First-principles data

[revPBE+D3(BJ)] GaIn3Se4 (P3m1, #156), neutral vacancy on the Ga sublattice, pure-element reservoirs, 32-atom supercell (remark: doubtful: it includes the strain energy of another functional's geometry): formation energy = 2.23 eV
[DFT (PBEsol)] B6Ba (Pm-3m, #221), Sr-on-Ba substitution, on 1 of 4 sublattice sites: substitution energy = -0.07 eV
[HSE06@PBE] BiSbTe3 (P2/m, #10), nanosheet, 2 monolayers: electron affinity = 4.21 eV
[PBE+D3(BJ)] Sb4SeTe5 (P2/m, #10): mean spacing of the layers = 9.907 Å